First-principles data

Calculations on Ba2PtAuAs2 [P-6m2, #187] with r2SCAN+rVV10 yield a N(E_F) including spin-orbit coupling of 0.25 per eV per atom.
With r²SCAN, we obtain for HfIrPtZn [I-4m2, #119] a N(E_F) including spin-orbit coupling of 0.27 per eV per atom and an atomisation energy per atom including spin-orbit effects of 5.64 eV/atom.
With r²SCAN, we obtain for YScW4 [F-43m, #216] a N(E_F) including spin-orbit coupling of 1.06 per eV per atom and an atomisation energy per atom including spin-orbit effects of 6.24 eV/atom.
With r²SCAN, we obtain for ScPd6Te [P4/mmm, #123] a N(E_F) including spin-orbit coupling of 0.50 per eV per atom.
Calculations on Y6CoAu2 [P21/c, #14] with r²SCAN yield a N(E_F) including spin-orbit coupling of 0.94 per eV per atom.
Calculations on Sr3Ce2PaN6 [C2/m] with r²SCAN yield a N(E_F) including spin-orbit coupling of 0.64 per eV per atom.
Calculations on Hf2Pt3Zn [P4mm] with r²SCAN yield a N(E_F) including spin-orbit coupling of 0.30 per eV per atom and an atomisation energy per atom including spin-orbit effects of 5.85 eV/atom.
With r²SCAN, we obtain for Ca3Au3In [Pnma, #62] a N(E_F) including spin-orbit coupling of 0.43 per eV per atom.
Calculations on LaIr2P [P6222, #180] with r²SCAN yield a N(E_F) including spin-orbit coupling of 0.29 per eV per atom and an atomisation energy per atom including spin-orbit effects of 6.08 eV/atom.
With r²SCAN, we obtain for Ir5Ga [Cmmm, #65] a N(E_F) including spin-orbit coupling of 0.77 per eV per atom.
Calculations on UAmS3 [Pnma, #62] with r²SCAN yield a N(E_F) including spin-orbit coupling of 0.79 per eV per atom.
With r2SCAN+rVV10, we obtain for Y3Bi2As [I4/mmm, #139] a N(E_F) including spin-orbit coupling of 0.13 per eV per atom.
Calculations on Sr4Pd2Au [Cm, #8] with r²SCAN yield a N(E_F) including spin-orbit coupling of 0.38 per eV per atom.
With r²SCAN, we obtain for CaPd5Au7 [Imm2, #44] a N(E_F) including spin-orbit coupling of 0.43 per eV per atom.
Calculations on LaYCo2Sn2C [Cm, #8] with r²SCAN yield a N(E_F) including spin-orbit coupling of 0.55 per eV per atom.
With r²SCAN, we obtain for FeRh2Pt5 [Fmmm, #69] a N(E_F) including spin-orbit coupling of 1.03 per eV per atom and an atomisation energy per atom including spin-orbit effects of 5.23 eV/atom.
With r²SCAN, we obtain for W2Ni3Si [Amm2, #38] a N(E_F) including spin-orbit coupling of 0.68 per eV per atom and an atomisation energy per atom including spin-orbit effects of 5.80 eV/atom.
With r2SCAN+rVV10, we obtain for La2YHfAs4 [P2/m] a N(E_F) including spin-orbit coupling of 0.23 per eV per atom.
Calculations on Ti5Bi [P-62m, #189] with r²SCAN yield a N(E_F) including spin-orbit coupling of 0.99 per eV per atom.
With r²SCAN, we obtain for DyIr2Si2 [I4/mmm, #139] a N(E_F) including spin-orbit coupling of 0.37 per eV per atom.
With r²SCAN, we obtain for K2Ni2US4 [C2/m, #12] a N(E_F) including spin-orbit coupling of 0.44 per eV per atom.
Calculations on K2U2TiS6 [C2/m, #12] with r2SCAN+rVV10 yield a N(E_F) including spin-orbit coupling of 0.34 per eV per atom.
Calculations on LiPaPt6 [P4/mmm, #123] with r²SCAN yield a N(E_F) including spin-orbit coupling of 0.73 per eV per atom.
Calculations on Ca3BiP [P2/m] with r2SCAN+rVV10 yield a N(E_F) including spin-orbit coupling of 0.018 per eV per atom.